Simulation summary

Formula; System; Theory; Remark; Result
amorphous In-Ga-Zn-O (In:Ga:Zn = 3:1:2); "O atom (bonded to 3 In and 1 Zn; 3.63 Å from the defect) at interstitial H (charge +1; as a hydroxyl; nearest metals Zn at 2.5 Å, In at 2.5 Å, In at 2.8 Å, In at 2.9 Å and Ga at 2.9 Å)"; LAK on r²SCAN geometries; "such values missed their lab check; a learned potential made the glass"; electric quadrupole coupling constant C_Q of the O-17 nucleus -1.45 MHz
the product complex of the gas-phase ligand exchange RuO(CH3)2F2 + Al(CH3)3 → RuO(CH3)3F + Al(CH3)2F; singlet; ωB97M-V//ωB97X-D3(BJ); not checked against measurements; enthalpy relative to the separated reactants at 298 K -284.6 kJ mol⁻¹
amorphous In-Ga-Zn oxide (In:Ga:Zn = 10:1:1); In atom (bonded to 5 O at 2.05 to 2.30 Å), defect-free, quenched sample 6; LAK on r²SCAN geometries; "such values missed their lab check, which had only other elements; a learned potential made the glass"; ¹¹⁵In nuclear quadrupole coupling constant (C_Q) 334 MHz
amorphous In-Ga-Zn oxide (In:Ga:Zn = 2:1:3); "O atom (bonded to 2 Ga and 1 Zn; 3.74 Å from the defect) at an O vacancy holding one H (charge -1; as H on metal; the missing O was bonded to 1 In and 3 Zn; nearest metals In at 1.6 Å, Zn at 2.0 Å, Zn at 2.0 Å, Zn at 2.2 Å and Zn at 3.1 Å)"; DFT-r2SCAN; "such values missed their lab check; a learned potential made the glass; it may ionize in a larger cell; metals trap two of the electrons, and in HSE06 such forms are almost never as stable as charge +1"; "electric quadrupole coupling constant C_Q of the O-17 nucleus 5.29 MHz; asymmetry parameter of the nuclear quadrupole interaction 0.43"
bare θ-TaN(0001), ending in Ta; "surface Ta atom (bonded to 3 N, and to N of the adsorbate; 0.1 Å above the adsorbate-free surface's top heavy atom) beside reacted SiMe2(NMe2)2 (split into C4H12NSi (on Ta) and C2H6N (on Ta)), 1.12 nm⁻² coverage"; r²SCAN+rVV10; "the surface is metastable, as it has a lower form; other products may be lower"; "min. Ta-N bond distance 2.28 Å; largest bond length d(Ta–N) 2.30 Å; surface–adsorbate Ta–N bond length 2.30 Å"
amorphous In-Ga-Zn-O (In:Ga:Zn = 1:4:1); "Zn atom (bonded to 4 O; 3.88 Å from the defect) at an O vacancy holding one H (charge +1; as H on metal; the missing O was bonded to 1 In and 2 Ga; nearest metals Ga at 2.1 Å, In at 2.5 Å, Ga at 2.6 Å, Ga at 3.2 Å and Ga at 3.4 Å)"; HSE06 on r²SCAN geometries; "such values missed their lab check; a learned potential made the glass"; electric quadrupole interaction constant C_Q(⁶⁷Zn) 29.1 MHz
clean Si(001)-(2×1) surface; reaction SiH2Cl2(g) → SiHCl2* + H* (dissociative adsorption) at neighbouring atoms of two dimers in one row (bare Si and bare Si), in-plane supercell area 2.36 nm²; HSE06-D3(BJ)//r²SCAN+rVV10; "r2SCAN+rVV10 missed its lab check on barriers; the path was followed in a higher electronic state"; "activation energy with respect to the adsorbed reactant 0.45 eV; energetic span of the reaction path (largest rise from any state to a later one) 0.45 eV"
monoclinic gallia; S atom occupying an O lattice site, O site, CN = 3 (Ga), d_avg = 1.91 Å, M = 1 μB (q = +3), 0 μB (q = +2); DFT-r2SCAN; "one charge is never the lowest (negative U); one charge would lose its carrier to a band; such values missed their lab check"; "accepting-mode phonon energy ħΩ for charge state +3, along the +3/+2 configuration coordinate 27 meV; relaxation energy in charge state +2, from the equilibrium geometry of charge state +3 1.06 eV; Huang–Rhys factor for lattice relaxation after the charge-state change +3 → +2, evaluated in charge state +2 29; accepting-mode phonon energy ħΩ for charge state +2, along the +3/+2 configuration coordinate 30 meV; free-to-bound emission linewidth at 0 K (electron capture in charge state +3) 0.52 eV"
dissociation of adsorbed O2 into 2 O adatoms on Rh(211) with CH2CHCH2 preadsorbed at 2.8 nm⁻²; slab cell with a surface area of 1.07 nm²; harmonic transition-state theory on optB88-vdW//rev-vdW-DF2; "the same calculation in rev-vdW-DF2 missed its lab check on clean surfaces' barriers; the layer rearranges into a higher form than its reference, and a lower one may exist"; log10 k_b (s⁻¹ per site, unit coverages) at 300 °C -7.2
0.5 ML O/W(110) in the (2×1) phase with O in threefold hollows; reaction N2H4 → NHNH2* + H* (dissociative adsorption), in-plane supercell area 1.13 nm²; r²SCAN+rVV10; -; "difference in zero-point energy between the transition state and the adsorbed state -0.15 eV; difference in zero-point energy between the transition state and the separated reactants -0.05 eV; ZPE shift of the initial-state adsorption energy (before reaction) 0.11 eV; zero-point energy correction to the reaction energy from the separated reactants to the product 0.04 eV"
clean ZrN(100) surface; ordered monolayer of the amine C8H19N (R-NH2 → RNH2*, R = octyl); rev-vdW-DF2; this kind of calculation missed its lab check; surface coverage that minimizes the energy per molecule (out of 3.18, 3.82 and 4.77) 3.18 molecules/nm²
amorphous In-Ga-Zn-O (In:Ga:Zn = 1:1:2); "O atom (bonded to 2 In and 1 Ga; 2.42 Å from the defect) at interstitial H (charge -1; as a hydroxyl; nearest metals Zn at 2.4 Å, In at 2.6 Å, In at 2.7 Å, Ga at 2.9 Å and Zn at 2.9 Å)"; DFT-r2SCAN; "not checked against measurements; a learned potential made the glass; it may ionize in a larger cell; metals trap two of the electrons, and in HSE06 such forms are almost never as stable as charge +1; includes a lasting rearrangement of the glass; without the cell's charged background, about 0.2 eV higher per unit of positive charge; with the core hole its sign may differ"; "ΔE_B(O 1s, initial state) with respect to the pristine-film O average -0.10 eV; initial-state O 1s core-level binding energy shift relative to the same atom in the defect-free structure 0.11 eV"
the reaction Ru(chd)(CO)3* → Ru(CO)3* + chd* on Al-terminated RuAl(100) precovered with 6.2 CH3 per nm²; 1.61 nm² cell, chd: 1,3-cyclohexadiene; optB88-vdW//rev-vdW-DF2; "the same calculation in rev-vdW-DF2 missed its lab check on clean surfaces' barriers; DFT didn't follow the whole path"; "forward activation barrier from the adsorbed reactant 0.95 eV; saddle-point energy with respect to the gaseous reactant 0.06 eV"
the gas-phase reaction Al(CH3)Br2 → AlBr + CH3Br; -; transition-state theory on PBE0-D3(BJ) with Lindemann falloff; the same calculation in ωB97M-V missed its lab check on main-group rates; log10 of the rate constant in s⁻¹ at 300 °C in 100 Pa of N2 -22.9
amorphous In-Ga-O with In:Ga = 1:1; "O atom (bonded to 2 In and 1 Ga; 3.49 Å from the defect) at interstitial H (charge +1; as a hydroxyl; nearest metals In at 2.6 Å, In at 2.6 Å, In at 3.0 Å, In at 3.4 Å and In at 3.4 Å)"; HSE06 on r²SCAN geometries; "such values missed their lab check; a learned potential made the glass"; electric quadrupole coupling constant C_Q of the O-17 nucleus 5.83 MHz
(001)Si/Si4O5N2 structure; "N dangling bond (backed by two Si) with added F (charge 0; 3.7 Å into the amorphous Si4O5N2 from the interface; nearest its centre are F at 0.7 Å, N at 0.7 Å and Si at 2.1 Å) in a stack"; PBEsol on HSE06 geometries; "atoms' shifts narrowly missed their lab check; one small model of the interface"; "defect-induced initial-state N 1s core-level shift for one atom 0.7 Å from the defect center 1.94 eV; defect-induced initial-state Si 2p binding-energy shift for one atom 2.1 Å from the defect center (lower-valued of 2 site types at that distance) 0.12 eV; defect-induced chemical shift of the silicon 2p binding energy (initial state, one atom, higher-valued of 2 environments at 2.1 Å from the defect centre) 0.21 eV; defect-induced initial-state O 1s core-level shift for one atom 2.7 Å from the defect center 0.08 eV; defect-induced initial-state N 1s core-level shift for one atom 2.8 Å from the defect center 0.10 eV; defect-induced initial-state N 1s core-level shift for one atom 2.9 Å from the defect center 0.13 eV"